DFT results

Compound, Symmetry, System, Method, Remark, Result
CuAuSr2As2, #187, -, HSE06, -, formation energy -0.96 eV per atom
ZnAg2, #139, (100)-plane biaxial strain: +2.4%, r2SCAN, doubtful, energy relative to the unstrained cell 3.869 meV/atom
Ba4SeTe3, Pmmm, at 6 GPa, PET-MAD-S 1.6 (machine-learned potential), -, volume 36.4 Å³ per atom
GeSn2Si, #8, -, HISS, -, energy of mixing from GeSi3 and GeSn3 in the Cmme structure 74.12 meV/atom